Computed values

compound, space group, method, result, experiment
Ra2BiCoO6, "Cm, monoclinic", r2SCAN+U, V/N 15.7 A^3/atom, -
Sm2FeMoO6, "P21/c, monoclinic", r2SCAN+U, formation enthalpy -2.89 eV/atom, -
NaFeF4, "Fdd2, orthorhombic", r2SCAN+U, formation enthalpy -2.76 eV/atom, -
SrAgSF, "P4/nmm, tetragonal", HSE06, V/N 19.0 A^3/atom, -
KCu3O4, "P4/mmm, tetragonal", r2SCAN+rVV10, bulk elastic modulus 66 GPa, -
Co2Ga2Ge, "P-4c2, tetragonal", r2SCAN, highest magnetic moment on any atom 0.82 Bohr magnetons; magnetic polarization J 0.01 T; absolute value of the spin polarization at E_F 53 %; ferromagnetic stabilization energy relative to the lowest competing magnetic order -9 meV per magnetic atom, -
NbN, R-3m, r2SCAN, formation enthalpy -1.19 eV/atom, NbN (phase not stated): formation enthalpy = -246.86 kJ/mol (298 K)
NaHgSb, "P63/mmc, hexagonal", PBE, density 6.25 g/cm³; energy relative to competing phases 13 meV atom⁻¹; cohesive energy E_c 1.55 eV/atom; density of states at the Fermi level 0.05 per eV per atom, -